Simulation summary

1. LaIrSn3 [I4mm], (100) face, film 11.9 angstroms in thickness: r2SCAN+SOC electronic DOS in a window of about ±0.2 eV centered on the Fermi energy 0.377 states/eV per atom
2. HfZr5In4 [P4/mmm], (110) surface, 8.8 Å film: r2SCAN+SOC electronic DOS in a window of about ±0.2 eV centered on the Fermi energy 1.056 states/eV per atom
3. BaIr4In6, (001) film, ~10 Å thick, indexed on the ordered crystal's axes, outermost In replaced by Al: mBEEF electronic DOS in a window of about ±0.2 eV centered on the Fermi energy 0.656 states/eV per atom
4. Hf5C4N [C2/m], (100) face, film 18.7 angstroms in thickness: r2SCAN meta-GGA electronic DOS in a window of about ±0.2 eV centered on the Fermi energy 0.263 states/eV per atom
5. La5As4Bi [I4/mmm], (110) face, film 12.4 angstroms in thickness: r2SCAN meta-GGA electronic DOS in a window of about ±0.2 eV centered on the Fermi energy 0.046 states/eV per atom
6. Ti2MoCu [Fm-3m]: DFT-LDA electronic DOS in a window of about ±0.2 eV centered on the Fermi energy 0.808 states/eV per atom, average vF 3.454 10⁵ m/s
7. YMnGe [P4/nmm], (100) surface, 11.8 Å film: HSE06 hybrid DFT electronic DOS in a window of about ±0.2 eV centered on the Fermi energy 0.382 states/eV per atom, spin polarization P close to the Fermi level -39.29 %, maximum site-projected spin moment 3.930 μB
8. CsCl-type LaAg [Pm-3m], (110) surface, 13.3 Å film: r2SCAN+SOC electronic DOS in a window of about ±0.2 eV centered on the Fermi energy 0.983 states/eV per atom
9. TiRh2 [Pnma], (010) face, film 8.2 angstroms in thickness: r2SCAN meta-GGA electronic DOS in a window of about ±0.2 eV centered on the Fermi energy 0.736 states/eV per atom
10. Sc5ZrIn4 [P4/mmm], (101) face, film 9.7 angstroms in thickness: DFT (PBEsol) electronic DOS in a window of about ±0.2 eV centered on the Fermi energy 1.110 states/eV per atom
11. Sc3Zr2Co2 [C2/m], (001) surface, 22.3 Å film: DFT (PBEsol) electronic DOS in a window of about ±0.2 eV centered on the Fermi energy 1.244 states/eV per atom
12. V5MoMn4 [P4/mmm]: r2SCAN+rVV10 electronic DOS in a window of about ±0.2 eV centered on the Fermi energy 0.538 states/eV per atom
13. BaNi2Ge [P63/mmc], (10-10) face, film 10.7 angstroms in thickness: HSE06 hybrid DFT (remark: doubtful) electronic DOS in a window of about ±0.2 eV centered on the Fermi energy 0.461 states/eV per atom
14. HfPo [P63/mmc], (10-10) face, film 9.6 angstroms in thickness: r2SCAN meta-GGA electronic DOS in a window of about ±0.2 eV centered on the Fermi energy 0.700 states/eV per atom
15. Ir3Pt [I4/mmm], (100) face, film 7.7 angstroms in thickness: HSE06 hybrid DFT electronic DOS in a window of about ±0.2 eV centered on the Fermi energy 1.093 states/eV per atom
16. Ti2Sn, (10-10) film, ~8 Å thick, outermost Sn replaced by Si: r2SCAN meta-GGA electronic DOS in a window of about ±0.2 eV centered on the Fermi energy 0.877 states/eV per atom, spin polarization P close to the Fermi level 7.80 %, maximum site-projected spin moment 0.759 μB
17. TaV5C4, (100) film, ~12 Å thick, indexed on the ordered crystal's axes, outermost V replaced by W: r2SCAN meta-GGA electronic DOS in a window of about ±0.2 eV centered on the Fermi energy 0.596 states/eV per atom
18. HfNbS2Te2 [P2/m], sheet, 1L: DFT-LDA electronic DOS in a window of about ±0.2 eV centered on the Fermi energy 0.606 states/eV per atom
19. MgTi2Nb [P4/mmm], (110) surface, 4.7 Å film: DFT (PBEsol) electronic DOS in a window of about ±0.2 eV centered on the Fermi energy 1.465 states/eV per atom
20. Ru3Co2Ni [P3m1], (11-20) face, film 5.3 angstroms in thickness: DFT-LDA electronic DOS in a window of about ±0.2 eV centered on the Fermi energy 1.442 states/eV per atom, spin polarization P close to the Fermi level -28.73 %, maximum site-projected spin moment 1.818 μB
21. BaScAs [P4/nmm]: HISS electronic DOS in a window of about ±0.2 eV centered on the Fermi energy 0.312 states/eV per atom
22. Hf2Sn [I4/mmm]: mBEEF electronic DOS in a window of about ±0.2 eV centered on the Fermi energy 0.511 states/eV per atom, average vF 3.454 10⁵ m/s
23. CoAuAgSn2 [P3m1], (11-20) face, film 8.7 angstroms in thickness: HSE03 electronic DOS in a window of about ±0.2 eV centered on the Fermi energy 0.325 states/eV per atom, spin polarization P close to the Fermi level 2.04 %, maximum site-projected spin moment 1.988 μB
24. SnTe3 [P4/nmm], (100) surface, 8.8 Å film: HSE06 hybrid DFT (remark: doubtful) electronic DOS in a window of about ±0.2 eV centered on the Fermi energy 0.339 states/eV per atom
25. LaO3 [Cmcm], (001) face, film 10.4 angstroms in thickness: r2SCAN meta-GGA (remark: doubtful: the cell's symmetry or starting geometry may have kept it from a lower structure) electronic DOS in a window of about ±0.2 eV centered on the Fermi energy 0.638 states/eV per atom
26. Pt3Al2 [P63/mmc], (0001) face, film 19.4 angstroms in thickness: SOGGA electronic DOS in a window of about ±0.2 eV centered on the Fermi energy 0.285 states/eV per atom
27. C54 titanium digermanide [Fddd]: r2SCAN+rVV10 electronic DOS in a window of about ±0.2 eV centered on the Fermi energy 0.328 states/eV per atom
28. Cr2Rh3Zn [P4/mmm], (110) surface, 8.5 Å film: HSE06 hybrid DFT electronic DOS in a window of about ±0.2 eV centered on the Fermi energy 0.415 states/eV per atom, spin polarization P close to the Fermi level 48.01 %, maximum site-projected spin moment 3.618 μB
29. FeCo4Ge [C2/m], (100) face, film 14.9 angstroms in thickness: DFT (PBEsol) electronic DOS in a window of about ±0.2 eV centered on the Fermi energy 1.142 states/eV per atom, spin polarization P close to the Fermi level -56.50 %, maximum site-projected spin moment 2.426 μB
30. Ti2CoIn [C2/m], (100) face, film 18.5 angstroms in thickness: DFT (PBEsol) electronic DOS in a window of about ±0.2 eV centered on the Fermi energy 0.896 states/eV per atom
31. FeCo3Pd2 [P-3m1]: r2SCAN meta-GGA electronic DOS in a window of about ±0.2 eV centered on the Fermi energy 0.773 states/eV per atom, spin polarization P close to the Fermi level -65.02 %, maximum site-projected spin moment 2.996 μB
32. ScRu2Ga2 [P4/mbm], (100) face, film 10.6 angstroms in thickness: r2SCAN+SOC electronic DOS in a window of about ±0.2 eV centered on the Fermi energy 0.487 states/eV per atom